- reaction Ru(tmm)* → Ru* + tmm* on Al/Ru-terminated RuAl(110), tmm: trimethylenemethane: rev-vdW-DF2 (remark: this method missed its lab check) activation barrier from the adsorbed reactant 0.86 eV
- thermal AB-cycle ALD of Ti5Si3 (A = TiCl4, B = SiH3N(CH3)2) on Si/Ti-terminated Ti5Si3(0001), doses: 10 Pa for 2 s then 100 Pa for 10 s, with 5 s purges: a mean-field microkinetic model on rev-vdW-DF2 (worse than guessing on published processes) (remark: this model missed its lab check; some by-products' volatility is assumed; no growth of Ti5Si3, with solid TiH2 favoured; that may be false, as this functional puts deposition too far uphill) net Si growth per cycle (100 °C) 0.00 atoms/nm², net Ti growth per cycle (100 °C) 0.00 atoms/nm²
- reaction Ir(C2H4)2(Cp)* → Ir(C2H4)(Cp)* + C2H4* on Ir(211) precovered with 7.7 NH per nm², simulation cell of 1.82 nm² in the surface plane: harmonic transition-state theory on optB88-vdW//rev-vdW-DF2 (remark: the same calculation in rev-vdW-DF2 missed its lab check on clean surfaces' barriers; the barrier may be too high, as the path starts above the reactants' lowest state; DFT didn't follow the whole path; may be too fast, as any rise to the separated fragments isn't counted) log10 of the reaction probability per collision from the gas (300 °C, if the layer doesn't block it) -2.3
- O(ads) on HfSi(210) (Si termination, cell axes b < c < a): rev-vdW-DF2 net Bader charge on the adsorbate -1.46 e, work function change on adsorption (one adsorbate per 1.07 nm²) 0.05 eV, highest harmonic wavenumber of the adsorbate 508 cm-1
- RuCl2(ads) → RuCl(ads) + Cl(ads) over Si-precovered (14.4 per nm²) Ru/Si-terminated RuSi(110) of the CsCl type, simulation cell of 0.97 nm² in the surface plane: optB88-vdW//rev-vdW-DF2 (remark: this method puts whole depositions too far uphill; the surface itself rearranges; an adsorbed state may be short-lived) reaction energy (each species adsorbed separately) -0.52 eV
- 4H-SiC [P63mc], Al on Si's site next to Ge on Si's site, 4H polytype, charge 0, spin 1/2, on the hexagonal site of Si and the hexagonal site of Si, about C1 symmetry, nucleus: Si with 4 C at 1.87 to 1.90 Å, 1.87 Å from the atom with the most spin: DD-PBE0 on HSE06 geometries (remark: probably depends on the cell's size; rough, as it's sensitive to the k-mesh; the isotropic part lacks core polarization) isotropic ²⁹Si hyperfine coupling a 15.3 MHz, axial ²⁹Si hyperfine coupling b (A∥ = a + 2b) -2.52 MHz
- monoclinic ZrO2 [P21/c], Sr on Zr's site next to a vacancy of O, charge 0, on the O site with 3 Zr at 2.05 to 2.16 Å, atom: Sr with 7 O at 2.28 to 3.07 Å, part of the defect: HSE06 ΔSCF on r2SCAN geometries (remark: such values missed their lab check, which had only other elements) core-level Sr 3d binding-energy shift (relative to Sr on Zr's site at charge -2) 1.43 eV
- P-site-doped GaP (F-43m) with 3.9×10²⁰ C atoms per cm³ (1.56% of that sublattice), host at its undoped r2SCAN lattice constants, with an ordered array of neutral impurities: DFT (r2SCAN) (remark: not checked against measurements) mean linear lattice strain if the cell were freed -0.251 %, linear lattice strain per dopant density -6.51 Å³, calculated change in the band gap from the dopants' lattice strain alone -0.013 eV
- fluorinated ZnO(10-10) (wurtzite) with F at 11.9 per nm², F atom (in F5Mo; bonded to Mo; one of 3 alike) of reacted MoF6 (split into F5MoO (with O from the slab, on Zn) and F (on Zn)), surface coverage 0.75 nm⁻²: r2SCAN ΔSCF on r2SCAN+rVV10 geometries (remark: not checked against measurements; the surface is metastable, as it has a lower form; other products may be lower) initial-state part of the F 1s shift (relative to F bonded to Mo in gaseous MoF6) -0.01 eV
- Ti diffusion along the Σ13 (510)[001] symmetric tilt grain boundary in bcc Mo: RPBE (remark: the same calculation in r2SCAN missed its lab check) migration barrier of the pair of substitutional Ti and a vacancy on Mo sites (along [001]) 1.73 eV, migration barrier of the pair of substitutional Ti and a vacancy on Mo sites (along [1-50]) 3.04 eV, migration barrier of the Ti interstitial or interstitialcy (along [001]) 1.33 eV, migration barrier of the Ti interstitial or interstitialcy (along [1-50]) 3.82 eV
- rock-salt MgO, gallium-vacancy pair (Ga_Mg–V_Mg), charge +1, spin 1, about C2v symmetry, nucleus: Ga with 6 O at 1.97 to 2.10 Å, part of the defect, 3.57 Å from the atom with the most spin: r2SCAN on HSE06 geometries quadrupole coupling eQVzz/h of ⁶⁹Ga -6.83 MHz, net spin on the atom (in its Voronoi cell) -0.001 electrons
- Al3 Ti1 [I4/mmm, #139], freestanding [100]-oriented nanowire, 1.58 nm in diameter,, tI8 D0₂₂ lattice, 48 atoms per period along the axis, as Al36Ti12: PBEsol on rescaled r2SCAN geometries (remark: this method missed its lab check on elements' work functions) work function 4.08 eV